Calculated properties

r2SCAN gives cubic Er4Rh7Ge6 in #229 a V/N of 17 Å3/atom.